DFT results

1. trigonal Al5AsGaP5 (space group P3m1): sX-LDA calculated band gap 1.61 eV
2. C4H6Cl10Sn4 (space group P-1): DD-RSH-CAM calculated band gap 5.70 eV
3. cubic molybdenum trichloride (space group Pm-3m), P = 1 GPa: MS-PBEl calculated band gap 0.00 eV
4. C38H40Cl6N6O2S2 (space group P-1): rVV10 calculated band gap 0.63 eV
5. delta-TaN (space group Fm-3m), at 5 GPa: OFR2 calculated band gap 0.00 eV [measured: TaN (NaCl type, Fm-3m) at ambient pressure: band gap 0 eV (a metal, no gap)]
6. gamma-MoC (space group P-6m2): r²SCAN calculated band gap 0.00 eV [measured: MoC (NaCl type, Fm-3m): band gap 0 eV (a metal, no gap)]
7. TlBiCl6 (space group R-3m): GW (G₀W₀@HSE06) calculated band gap 3.31 eV
8. orthorhombic O6PbPdPt2 (space group Cmmm): PBEsol+SOC calculated band gap 0.00 eV
9. hexagonal Ga2N6Na3Sc3 (space group P-6): HSE calculated band gap 0.76 eV
10. tetragonal oxygen (space group I4/mmm), P = 6 GPa: TPSS calculated band gap 0.00 eV
11. rhombohedral AsCaInSe (space group R3m): HSE calculated band gap 1.00 eV
12. hexagonal CGaMnNb (space group P-6m2): HSEsol calculated band gap 0.00 eV